[r2SCAN with HSE06 band edges] rutile GeO2 in P42/mnm, interstitial Mg, in the growth that favours it most, with chemical potentials relative to the elements of -3.58 eV for Mg (remark: a lower state may be missing; not checked against measurements): E_f(q = +2, EF = E_VBM) = -1.74 eV, formation energy with the Fermi level at midgap = 2.02 eV